Simulation summary

When Au3In in #221 is calculated with LDA (remark: without LO-TO splitting), the highest Γ-point phonon frequency is 144 cm^-1.
When calcium chloride in #225 is calculated with GW (G₀W₀@PBE), the calculated VBM–CBM gap is 7.68 eV. Experiment gives CaCl2 (Pnnm) a band gap of 10.5 eV (single crystal, XPS and quantum yield).
When Sn2Cd4Se3Te3 in #156 is calculated with PET-OMAD-S (machine-learned potential) (remark: without LO-TO splitting), the highest Γ-point phonon frequency is 181 cm^-1.
We ran PET-MAD-S 1.6 (machine-learned potential) on WSbO5 in #62 and found that its atomic volume is 16.6 Å3/atom.
When LiMnS2 in #166 (-2.25% equibiaxial strain in (10-10)) is calculated with PBE (remark: not the ground state), the mean density of states in a window of roughly ±0.2 eV centred on E_F is 0.443 states/eV per atom, the Fermi-surface average of v_F is 3.173 10⁵ m/s, the spin polarization around the Fermi energy is 76.65 %, the largest single-site spin moment (m_max) is 3.628 μ_B, the E_strain is 5.795 meV per atom and the avg. in-plane stress (+ = tension) is -1.960 GPa.
When Mn3Fe2Ni5 in #123 is calculated with WC (remark: doubtful: it includes the strain energy of another functional's geometry), the formation energy from the elements is 0.03 eV atom⁻¹.
We ran LDA on rutile germanium dioxide in #136 (uniaxial [100] strain of +2%, laterally clamped) and found that its E_strain is 3.334 meV per atom and its σ (uniaxial, tension positive) is 5.838 GPa.
We ran r2SCAN on RbKCa2F6 in #225 ([001] axis strained uniaxially by +2%) and found that its m_e* is 0.54 m₀.
We ran PBE on Ga2AlAs3 in #8 ([100] axis strained uniaxially by -1%) and found that its hole effective mass m_h* harmonically averaged over directions is 0.094 m₀, its E_strain is 0.789 meV per atom and its σ (uniaxial, tension positive) is -1.040 GPa.
When ScInN2 in P4/mmm (-0.5% uniaxial strain along [001]) is calculated with LDA, the atomic volume is 11.6 Å3/atom.
When Al2BN3 in #186 is calculated with LDA, the m_e* is 0.50 m₀.
We ran PBE on Ba2TiSnO6 in #123 (ε_biax = +1.5% in the (001) plane, all other strains zero) and found that its E_strain is 6.207 meV per atom and its avg. in-plane stress (+ = tension) is 4.856 GPa.
We ran r2SCAN on Sn3Si7 in R3m (-0.8% biaxial strain in the (0001) plane) (remark: without LO-TO splitting) and found that its highest Γ-point phonon frequency is 488 cm^-1.
We ran PBE on ordered W0.5Mo0.5 in #65 and found that its incompressibility is 281 GPa.
When HfWN2 in P-6m2 (+2.4% biaxial strain in the (0001) plane) is calculated with PW91, the mean density of states in a window of roughly ±0.2 eV centred on E_F is 0.393 states/eV per atom and the Fermi-surface average of v_F is 2.969 10⁵ m/s.
We ran MACE-MPA-0 (machine-learned potential) on Zn2TiGeO6 in #146 and found that its lowest zone-center optical phonon frequency (negative if imaginary) is 105.8 cm^-1.
We ran HSE06@PBE on Bi2Sb2S3Te3 in #8 (+2% equibiaxial strain in (010)) and found that its calculated VBM–CBM gap is 0.95 eV.
When ordered InP0.125As0.875 in #121 (+1.5% equibiaxial strain in (110)) is calculated with GFN1-xTB (tight binding), the E_strain is 2.886 meV per atom and the avg. in-plane stress (+ = tension) is 1.142 GPa.
When Mo3Ti in #223 is calculated with PET-OMat-S (machine-learned potential), the lowest zone-center optical phonon frequency (negative if imaginary) is 118.7 cm^-1.
When CoAl in P213 is calculated with PBE, the mean density of states in a window of roughly ±0.2 eV centred on E_F is 0.750 states/eV per atom.
When SnGeSi10 in #8 is calculated with PBE, the hole effective mass m_h* harmonically averaged over directions is 0.196 m₀.
We ran PET-OMat-S (machine-learned potential) on CuMnSb in #119 ([110] axis strained uniaxially by -2%) and found that its E_strain is 1.095 meV per atom and its σ (uniaxial, tension positive) is -0.936 GPa.
We ran LDA on ScZnInO4 in #160 (remark: doubtful) and found that its hole effective mass m_h* harmonically averaged over directions is 1.832 m₀.
When VHf2Se6 in #164 is calculated with LDA, the atomic volume is 21.4 Å3/atom.